First-principles data

## 2H-AgAlO2, S at the O position (S_O), 1 in 16
r²SCAN results
lattice parameter along the a axis: 2.909 Å
unit cell dimension c: 12.51 Å
average distance from the impurity site to the 4 nearest atoms: 2.253 Å
ΔV_atom/V_atom: 4.189 %

## ZnIn2SSe3 (space group P1), Br substituting for Se (site 2 of 3), 1 in 15
r²SCAN results
lattice parameter along the a axis: 5.720 Å
length of lattice vector b: 5.743 Å
unit cell dimension c: 7.026 Å
average distance from the impurity site to the 3 nearest atoms: 2.763 Å
ΔV_atom/V_atom: 1.844 %

## Rh2Zn (space group I4/mmm, #139), Al at the Zn position (Al_Zn), 1 in 9
PBEsol results
lattice parameter along the a axis: 2.721 Å
unit cell dimension c: 10.86 Å
average distance from the impurity site to the 12 nearest atoms: 2.663 Å
ΔV_atom/V_atom: -0.064 %

## NiAl (space group I41/amd)
r²SCAN results
lattice parameter along the a axis: 3.469 Å
unit cell dimension c: 7.893 Å

## tetragonal YNbO4, Ir at the Nb position (Ir_Nb), 1 in 8
r²SCAN results
lattice parameter along the a axis: 5.193 Å
unit cell dimension c: 10.98 Å
average distance from the impurity site to the 4 nearest atoms: 1.877 Å
ΔV_atom/V_atom: -0.166 %

## La3B2N4 (space group Immm, #71), F at the N position (F_N), 1 in 16
r²SCAN results
lattice parameter along the a axis: 3.652 Å
length of lattice vector b: 6.416 Å
unit cell dimension c: 11.03 Å
mean nearest-neighbor distance dNN of the dopant site: 2.229 Å
ΔV_atom/V_atom: 0.791 %

## FeZn6 (space group Fm-3m, #225)
PBEsol results
lattice parameter along the a axis: 7.332 Å

## rock-salt GaTe (space group Fm-3m, #225), Ge at the Ga position (Ge_Ga), 1 in 27
r²SCAN results
lattice parameter along the a axis: 5.871 Å
average distance from the impurity site to the 6 nearest atoms: 2.949 Å
ΔV_atom/V_atom: 0.178 %

## Ir5ZnAl4 (space group P4/mmm, #123), Ga at the Al position (Ga_Al) (8-fold site), 1 in 16
r²SCAN results
lattice parameter along the a axis: 2.993 Å
unit cell dimension c: 15.00 Å
average distance from the impurity site to the 8 nearest atoms: 2.594 Å
ΔV_atom/V_atom: 0.157 %

## ilmenite-type CaSnO3, Pb at the Sn position (Pb_Sn), 1 in 8
r²SCAN results
lattice parameter along the a axis: 5.528 Å
unit cell dimension c: 15.30 Å
average distance from the impurity site to the 6 nearest atoms: 2.187 Å
ΔV_atom/V_atom: 0.985 %

## BaSb3 (space group C2/m, #12), Si at the Sb position (Si_Sb) (3-fold site), 1 in 24
r²SCAN results
lattice parameter along the a axis: 10.92 Å
length of lattice vector b: 8.558 Å
unit cell dimension c: 6.569 Å
average distance from the impurity site to the 3 nearest atoms: 2.640 Å
ΔV_atom/V_atom: -1.103 %

## HfMn8Al3 (space group P3m1, #156)
r²SCAN results
remark: doubtful
lattice parameter along the a axis: 4.962 Å
unit cell dimension c: 7.842 Å

## Ti2STe3 (space group Pm), Bi substituting for Te (site 2 of 3), 1 in 12
r2SCAN+D3(BJ) results
lattice parameter along the a axis: 6.390 Å
length of lattice vector b: 3.650 Å
unit cell dimension c: 6.502 Å
average distance from the impurity site to the 3 nearest atoms: 2.850 Å
ΔV_atom/V_atom: -0.911 %

## GeSiCSn (space group Pm, #6)
r²SCAN results
lattice parameter along the a axis: 6.066 Å
length of lattice vector b: 3.652 Å
unit cell dimension c: 6.541 Å

## CrVO4-type InPO4 (space group Cmcm, #63), Ga at the In position (Ga_In), 1 in 8
r²SCAN results
lattice parameter along the a axis: 5.317 Å
length of lattice vector b: 7.989 Å
unit cell dimension c: 6.731 Å
average distance from the impurity site to the 6 nearest atoms: 2.022 Å
ΔV_atom/V_atom: -2.002 %

## TiNbCAs (space group P63mc, #186)
r²SCAN results
lattice parameter along the a axis: 3.277 Å
unit cell dimension c: 11.86 Å